Relaxed structures from a DFT study of these cases:
- an Al dangling bond (backed by three N) with Ge in place of the Al near the interface of Si3N4 on the polar faces of Al0.25Ga0.75N
- an Al dangling bond (backed by three N) near the interface of Si3N4 on the polar faces of Al0.25Ga0.75N

They can include metastable forms and reference structures, such as a clean host or a free molecule. Learned potentials proposed many of the starting structures, and made any amorphous part.

A periodic cell (Al19Ga55GeH20N146Si50, charge -1, net moment 1 μB), relaxed in HSE06:
291
Lattice="11.4786 0 0 -0.4415 11.4701 0 -0.3003 -0.2072 23.7841" pbc="T T T"
H 7.315 10.31 0.011
N 10.201 1.202 0.467
N 0.04 6.632 0.529
N 9.173 4.409 0.671
N 6.995 1.979 0.787
N 3.834 2.715 0.825
N 0.752 3.524 0.83
N 6.092 5.025 0.757
N 2.13 8.899 0.834
N 10.569 9.681 0.817
N 4.308 11.077 0.764
N 1.642 0.415 0.944
N 3.106 5.805 0.946
N 8.309 7.372 0.913
N 5.249 8.04 0.905
N 7.478 10.42 0.999
Ga 8.745 2.498 1.24
Al 0.412 1.678 1.347
Ga 10.145 7.858 1.33
Al 9.259 10.969 1.314
Ga 6.544 0.273 1.414
Ga 3.368 0.894 1.43
Ga 5.692 3.188 1.392
Ga 10.952 4.872 1.388
Ga 7.836 5.573 1.437
Al 4.768 6.267 1.448
Ga 1.794 7.049 1.364
Al 0.847 10.188 1.414
Ga 2.584 4.096 1.452
Ga 6.992 8.631 1.538
Ga 3.908 9.329 1.488
N 8.8 2.512 3.242
N 9.239 10.934 3.225
N 0.369 1.754 3.259
N 5.672 3.317 3.348
N 10.971 4.842 3.296
N 10.112 7.836 3.285
N 0.874 10.071 3.317
N 6.538 0.202 3.36
N 3.507 0.952 3.371
N 2.587 4.052 3.395
N 7.833 5.542 3.356
N 4.836 6.325 3.366
N 1.745 7.108 3.357
N 6.957 8.611 3.442
N 3.91 9.318 3.41
Ga 1.7 0.445 3.908
Ga 10.109 1.239 3.934
Ga 7.008 2.008 3.927
Ga 9.211 4.282 3.946
Al 3.053 5.826 3.919
Ga 10.559 9.644 3.925
Ga 3.914 2.751 3.986
Ga 0.814 3.518 3.958
Al 6.098 5.051 3.972
Ga -0.02 6.601 3.982
Ga 8.337 7.336 3.97
Al 5.227 8.075 4.012
Al 2.153 8.848 3.989
Ga 7.465 10.432 3.966
Ga 4.357 11.14 4.033
N 3.017 5.837 5.84
N 1.715 0.458 5.869
N 10.113 1.222 5.877
N 7.003 1.951 5.893
N 3.912 2.743 5.923
N 0.791 3.538 5.905
N 9.266 4.291 5.889
N 6.121 5.035 5.854
N -0.01 6.544 5.923
N 8.343 7.349 5.897
N 5.21 8.124 5.887
N 2.187 8.842 5.883
N 10.554 9.642 5.869
N 7.44 10.45 5.91
N 4.387 11.124 5.979
Al 6.568 0.206 6.537
Ga 0.403 1.729 6.547
Ga 8.78 2.489 6.516
Ga 5.685 3.25 6.537
Ga 2.584 4.044 6.521
Al 10.997 4.79 6.519
Ga 7.889 5.548 6.499
Ga 4.791 6.315 6.517
Al 1.739 7.087 6.486
Ga 10.127 7.854 6.509
Ga 6.995 8.641 6.508
Al 3.914 9.359 6.525
Ga 0.858 10.143 6.53
Ga 9.23 10.913 6.541
Ga 3.469 0.957 6.568
N 6.565 0.208 8.435
N 8.78 2.487 8.449
N 11.005 4.77 8.407
N 7.845 5.537 8.43
N 1.745 7.088 8.372
N 10.12 7.868 8.429
N 6.972 8.624 8.445
N 3.948 9.325 8.412
N 3.447 0.993 8.525
N 0.445 1.691 8.497
N 5.653 3.275 8.491
N 2.631 4 8.473
N 4.847 6.312 8.471
N 0.89 10.192 8.48
N 9.247 10.908 8.478
Ga 9.217 4.289 9.04
Ga -0.021 6.58 9.018
Ga 8.333 7.347 9.011
Al 5.25 8.089 9.033
Ga 10.134 1.23 9.127
Ga 7.009 1.987 9.104
Al 3.916 2.751 9.102
Ga 0.858 3.491 9.134
Al 6.125 5.025 9.052
Ga 3.038 5.807 9.088
Ga 2.175 8.854 9.11
Ga 10.603 9.65 9.122
Ga 7.47 10.41 9.111
Ga 4.341 11.129 9.076
Al 1.728 0.454 9.169
N 6.141 4.998 10.942
N 0.007 6.603 10.939
N 8.356 7.366 10.917
N 5.241 8.087 10.918
N 10.114 1.312 11.045
N 3.918 2.76 11
N 9.205 4.296 10.966
N 2.987 5.837 11.032
N 4.304 11.046 11.017
N 1.714 0.44 11.09
N 7.058 1.977 11.071
N 0.844 3.496 11.101
N 2.213 8.795 11.074
N 10.659 9.638 11.055
N 7.494 10.419 11.064
Ga 10.986 4.841 11.525
Ga 6.525 0.156 11.629
Al 8.809 2.554 11.611
Ga 5.684 3.227 11.627
Ga 7.875 5.613 11.582
Ga 4.802 6.275 11.552
Ga 10.124 7.875 11.572
Ga 7.021 8.614 11.566
Al 3.95 9.263 11.6
Ga 3.501 0.959 11.698
Al 1.684 7.064 11.667
Ga 2.609 4.051 11.77
Ga 0.932 10.096 11.848
Ga 9.316 10.96 11.81
Ge 0.363 1.68 12.006
H 3.75 1.16 13.3
N 8.91 2.949 13.426
N 6.065 0.056 13.452
N 10.792 5.196 13.454
N 8.073 5.778 13.499
N 4.996 6.113 13.455
N 1.388 7.158 13.543
N 9.989 7.808 13.476
N 6.969 8.273 13.452
N 4.052 8.695 13.559
N 5.535 3.168 13.709
N 2.928 4.287 13.655
N 1.562 9.834 13.824
H -0.027 4.532 13.883
Si 9.142 4.573 13.935
H 4.26 9.63 13.946
N 8.912 0.107 14.012
H 6.503 3.398 13.953
Si 8.392 7.423 13.997
Si 5.481 7.62 14.039
Si -0.222 6.841 14.103
Si 4.529 4.663 14.203
H 0.431 2.657 14.301
Si 2.372 8.355 14.31
Si 5.512 1.38 14.447
H 9.241 11.034 14.421
Si 6.884 11.27 14.575
Si 8.755 1.765 14.659
N 0.536 3.386 15.017
Si 2.155 3.907 15.117
Si 0.859 10.613 15.099
N 7.133 1.476 15.22
N 1.474 0.82 15.373
N 9.2 4.347 15.607
N 10.646 10.653 15.557
N 3.346 2.737 15.703
N 8.451 7.884 15.709
N 4.589 0.457 15.785
N 10.056 1.871 15.836
N 5.672 7.657 15.757
N 6.513 10.19 15.812
N 4.675 4.832 15.943
N -0.399 6.804 15.864
Si 10.604 3.477 16.037
N 2.79 8.053 16.009
Si -0.146 0.815 16.144
Si 2.973 1.18 16.147
H 9.044 5.143 16.208
N 1.925 5.258 16.248
Si 7.011 8.608 16.283
Si 9.791 7.602 16.742
Si 4.353 7.935 16.748
Si 4.505 3.342 16.838
N 1.275 10.046 16.75
Si 5.21 10.871 16.791
H 6.357 2.043 16.903
Si 3.419 5.399 17.048
Si 0.475 5.765 17.001
Si -0.372 10.211 17.163
Si 2.486 9.165 17.442
N 4.214 9.57 17.406
N 11.057 4.235 17.477
N 5.651 2.356 17.584
H 6.794 6.063 17.696
N 2.54 1.375 17.792
N 10.296 8.922 17.8
N -0.161 0.321 17.877
N 9.385 6.449 17.939
N 4.033 6.704 17.95
N 6.819 0.126 18.039
N 7.07 8.774 18.006
N 3.47 4.014 18.058
H 1.959 0.652 18.187
N 0.59 6.754 18.441
H 8.752 2.154 18.498
Si 7.917 6.006 18.645
Si 7.347 10.368 18.727
Si 2.646 2.744 18.796
Si 10.051 3.903 18.909
Si 5.89 1.289 19.004
N 9.635 2.221 18.997
N 8.341 4.442 19.194
Si 10.553 6.527 19.221
N 2.085 8.852 19.187
Si 10.346 0.693 19.283
N 8.955 10.68 19.361
Si 10.092 9.308 19.492
Si 6.485 8.132 19.563
Si 4.255 6.287 19.665
N 4.96 -0.052 19.81
N 1.275 3.042 19.829
Si 1.586 7.273 19.787
N 10.913 4.995 19.938
N 3.783 2.311 19.988
N 5.407 4.916 20.025
N 2.546 5.869 20.128
N 7.483 6.869 20.1
N 4.879 7.931 20.117
N 6.377 2.496 20.22
N 9.882 7.783 20.172
N 6.62 9.759 20.167
Si 7.09 4.063 20.287
N 2.121 0.325 20.363
Si 1.701 10.069 20.425
Si 1.108 4.67 20.467
N -0.044 9.896 20.451
Si 4.877 3.377 20.605
Si 4.768 9.75 20.645
Si 3.753 0.744 20.651
Si 1.114 1.608 20.906
N 10.976 0.94 21.003
H -0.399 10.71 20.964
Si 8.677 7.38 21.317
N 0.683 7.37 21.402
H 0.136 8.229 21.351
N 3.127 9.893 21.517
Si 7.247 10.097 21.761
N 8.363 0.28 22.023
N 7.34 4.326 22.027
N 0.761 4.834 22.181
N 9.531 6.036 22.214
N 8.184 8.748 22.173
N 5.519 10.154 22.248
N 4.056 0.944 22.328
N 4.5 3.648 22.265
H 7.561 0.825 22.357
Si 9.803 1.257 22.377
N 1.659 2.303 22.392
N 10.101 3.038 22.38
H 5.459 6.14 22.388
Si -0.18 6.244 22.491
Si 8.95 4.408 22.683
Si 5.758 4.75 22.788
Si 4.042 10.832 22.799
Si 3.415 2.417 22.89
Si 0.361 3.354 22.893
H 1.9 8.68 23.598
H 10.222 9.456 23.58
H 7.956 7.326 23.688
H 4.979 7.884 23.671

A periodic cell (Al19Ga55GeH20N146Si50, charge -2), relaxed in HSE06:
291
Lattice="11.4786 0 0 -0.4415 11.4701 0 -0.3003 -0.2072 23.7841" pbc="T T T"
H 7.319 10.312 0.006
N 10.202 1.201 0.464
N 0.04 6.631 0.526
N 9.172 4.408 0.667
N 6.995 1.978 0.778
N 3.834 2.715 0.822
N 0.753 3.524 0.827
N 6.092 5.024 0.753
N 2.133 8.898 0.826
N 10.571 9.68 0.81
N 4.308 11.076 0.761
N 1.644 0.414 0.934
N 3.109 5.805 0.933
N 8.31 7.371 0.908
N 5.25 8.039 0.898
N 7.48 10.42 0.994
Ga 8.744 2.497 1.24
Al 0.415 1.677 1.344
Ga 10.145 7.857 1.327
Al 9.261 10.968 1.311
Ga 6.544 0.273 1.412
Ga 3.369 0.893 1.428
Ga 5.693 3.187 1.39
Ga 10.952 4.87 1.385
Ga 7.835 5.572 1.434
Al 4.769 6.266 1.445
Ga 1.797 7.048 1.359
Al 0.85 10.188 1.409
Ga 2.586 4.098 1.45
Ga 6.993 8.631 1.532
Ga 3.91 9.328 1.486
N 8.802 2.511 3.235
N 9.242 10.934 3.218
N 0.374 1.754 3.251
N 5.676 3.317 3.343
N 10.974 4.841 3.289
N 7.834 5.541 3.349
N 1.751 7.107 3.347
N 10.114 7.835 3.277
N 0.88 10.071 3.309
N 6.541 0.202 3.353
N 3.512 0.952 3.365
N 2.591 4.054 3.39
N 4.839 6.326 3.36
N 6.958 8.611 3.433
N 3.915 9.318 3.404
Ga 1.705 0.445 3.906
Ga 10.114 1.24 3.931
Ga 7.011 2.007 3.931
Ga 9.214 4.282 3.945
Al 3.057 5.827 3.922
Ga 10.563 9.644 3.922
Ga 3.918 2.751 3.987
Ga 0.818 3.517 3.957
Al 6.1 5.05 3.972
Ga -0.014 6.599 3.976
Ga 8.337 7.336 3.965
Al 5.231 8.076 4.013
Al 2.159 8.847 3.986
Ga 7.467 10.431 3.965
Ga 4.362 11.141 4.036
N 3.023 5.84 5.837
N 1.724 0.461 5.859
N 10.12 1.225 5.866
N 7.008 1.949 5.89
N 3.918 2.743 5.919
N 0.798 3.539 5.897
N 9.27 4.292 5.881
N 6.124 5.034 5.85
N 0 6.541 5.909
N 8.341 7.348 5.885
N 5.216 8.126 5.885
N 2.196 8.841 5.874
N 10.56 9.64 5.858
N 7.444 10.45 5.901
N 4.395 11.123 5.977
Al 6.578 0.203 6.548
Ga 0.411 1.73 6.549
Ga 8.786 2.488 6.519
Ga 5.691 3.249 6.543
Ga 2.591 4.046 6.525
Al 11.002 4.789 6.518
Ga 7.894 5.547 6.502
Ga 4.797 6.319 6.523
Al 1.744 7.09 6.49
Ga 10.129 7.845 6.491
Ga 7.001 8.645 6.517
Al 3.919 9.359 6.534
Ga 0.869 10.145 6.522
Ga 9.234 10.916 6.538
Ga 3.476 0.957 6.573
N 6.582 0.205 8.44
N 8.786 2.486 8.441
N 11.007 4.769 8.398
N 7.849 5.533 8.427
N 1.749 7.095 8.372
N 10.117 7.845 8.395
N 6.982 8.631 8.447
N 3.955 9.328 8.416
N 3.461 0.996 8.525
N 0.463 1.695 8.486
N 5.661 3.275 8.491
N 2.644 4.006 8.467
N 4.855 6.319 8.472
N 0.907 10.2 8.457
N 9.261 10.912 8.459
Ga 9.224 4.284 9.049
Ga -0.019 6.578 9.02
Ga 8.337 7.346 9.011
Al 5.261 8.098 9.045
Ga 10.152 1.23 9.139
Ga 7.022 1.984 9.115
Al 3.923 2.755 9.106
Ga 0.865 3.496 9.144
Al 6.13 5.028 9.056
Ga 3.042 5.814 9.095
Ga 2.174 8.865 9.131
Ga 10.613 9.631 9.073
Ga 4.359 11.131 9.088
Al 1.737 0.457 9.171
Ga 7.504 10.416 9.154
N 6.143 5.004 10.941
N 0.013 6.592 10.937
N 8.353 7.361 10.915
N 5.248 8.097 10.926
N 10.697 9.559 10.947
N 10.142 1.356 11.024
N 3.927 2.767 11.002
N 9.205 4.3 10.974
N 2.998 5.851 11.034
N 4.324 11.055 11.026
N 1.74 0.444 11.085
N 7.068 1.981 11.077
N 0.864 3.531 11.084
N 2.213 8.812 11.089
N 7.539 10.424 11.09
Ga 10.997 4.832 11.521
Ga 6.572 0.143 11.645
Al 8.829 2.544 11.618
Ga 5.695 3.231 11.627
Ga 7.878 5.615 11.582
Ga 4.81 6.286 11.552
Ga 10.128 7.867 11.551
Ga 7.04 8.64 11.573
Al 3.95 9.272 11.607
Ga 3.517 0.963 11.68
Al 1.685 7.079 11.664
Ga 2.603 4.06 11.763
Ga 0.866 10.125 11.877
Ga 9.59 10.961 11.96
Ge 0.359 1.628 12.056
H 3.826 1.202 13.321
N 8.897 2.947 13.443
N 6.046 0.042 13.458
N 10.79 5.195 13.455
N 8.07 5.78 13.503
N 4.992 6.115 13.458
N 1.39 7.158 13.548
N 9.989 7.806 13.466
N 6.968 8.271 13.459
N 4.055 8.692 13.571
N 5.522 3.182 13.694
N 2.921 4.288 13.656
H -0.03 4.532 13.882
Si 9.138 4.573 13.935
N 1.583 9.832 13.854
H 6.489 3.393 13.958
Si 8.393 7.426 13.992
Si 5.481 7.62 14.041
H 4.261 9.629 13.952
N 8.864 0.131 14.111
Si -0.224 6.842 14.095
Si 4.525 4.663 14.195
H 0.418 2.67 14.29
Si 2.374 8.355 14.318
Si 5.441 1.373 14.412
H 9.212 11.04 14.433
Si 6.843 11.291 14.607
Si 8.711 1.776 14.693
N 0.526 3.386 15.023
Si 2.147 3.902 15.113
Si 0.832 10.612 15.095
N 7.064 1.5 15.229
N 1.443 0.82 15.382
N 9.197 4.359 15.612
N 10.626 10.643 15.583
N 3.332 2.724 15.702
N 8.45 7.893 15.71
N 4.551 0.435 15.791
N 5.667 7.647 15.765
N 6.475 10.184 15.823
N 10.029 1.883 15.869
N 4.667 4.821 15.941
N -0.402 6.809 15.865
Si 10.596 3.482 16.04
N 2.785 8.043 16.023
Si -0.177 0.811 16.148
Si 2.946 1.168 16.152
H 9.048 5.162 16.204
N 1.92 5.253 16.252
Si 7.001 8.61 16.279
Si 9.789 7.61 16.741
Si 4.493 3.33 16.832
Si 4.349 7.929 16.755
N 1.271 10.054 16.762
Si 5.18 10.864 16.794
H 6.323 2.018 16.881
Si 3.417 5.391 17.046
Si 0.471 5.767 16.998
Si -0.371 10.213 17.178
Si 2.477 9.161 17.442
N 4.205 9.558 17.428
N 11.052 4.239 17.482
N 5.635 2.341 17.581
H 6.787 6.062 17.697
N 2.522 1.372 17.8
N 10.298 8.92 17.813
N -0.169 0.322 17.893
N 9.38 6.455 17.94
N 6.812 0.12 18.042
N 4.033 6.693 17.954
N 7.069 8.77 18.007
N 3.465 4.007 18.059
H 1.918 0.662 18.184
N 0.587 6.75 18.445
H 8.763 2.153 18.476
Si 7.913 6.008 18.642
Si 7.34 10.364 18.725
Si 2.635 2.743 18.796
Si 10.046 3.903 18.909
Si 5.889 1.285 18.997
N 9.625 2.222 19.01
N 8.335 4.443 19.192
Si 10.547 6.528 19.219
N 2.077 8.848 19.194
Si 10.337 0.692 19.29
N 8.946 10.678 19.372
Si 10.087 9.307 19.498
Si 6.479 8.129 19.561
Si 4.249 6.283 19.665
N 4.954 -0.051 19.812
N 1.262 3.04 19.829
Si 1.581 7.27 19.789
N 10.904 4.997 19.941
N 3.763 2.315 19.999
N 5.403 4.914 20.027
N 2.541 5.865 20.133
N 7.477 6.867 20.101
N 4.874 7.927 20.121
N 6.367 2.494 20.215
N 9.879 7.78 20.178
N 6.612 9.757 20.167
Si 7.083 4.061 20.282
N 2.115 0.321 20.37
Si 1.695 10.065 20.428
Si 1.099 4.669 20.465
N -0.05 9.893 20.463
Si 3.746 0.746 20.65
Si 4.87 3.375 20.603
Si 4.762 9.748 20.643
Si 1.108 1.606 20.906
N 10.97 0.937 21.009
H -0.403 10.71 20.973
Si 8.671 7.378 21.316
N 0.68 7.368 21.407
H 0.135 8.228 21.355
N 3.122 9.889 21.52
Si 7.242 10.096 21.758
N 8.358 0.279 22.027
N 7.338 4.322 22.023
N 0.755 4.833 22.18
N 9.526 6.035 22.216
N 8.177 8.746 22.172
N 5.515 10.153 22.247
N 4.053 0.943 22.328
N 4.499 3.647 22.264
H 7.558 0.82 22.371
Si 9.8 1.256 22.378
N 1.657 2.303 22.392
N 10.099 3.037 22.379
H 5.459 6.138 22.388
Si -0.185 6.243 22.49
Si 8.947 4.406 22.68
Si 5.757 4.747 22.784
Si 4.039 10.831 22.797
Si 3.412 2.416 22.887
Si 0.359 3.353 22.891
H 1.905 8.68 23.591
H 10.224 9.455 23.573
H 7.957 7.326 23.683
H 4.978 7.883 23.663
